Calculated properties

compound & symmetry & functional & elastic constant C13 [GPa] & elastic constant C33 [GPa] & elastic constant C44 [GPa] & Poisson's ratio (Hill average) \\
\hline
Hf$_3$S$_5$Te & P31m & r2SCAN+D3(BJ) & 6.44 & 29.32 & 8.19 & 0.214 \\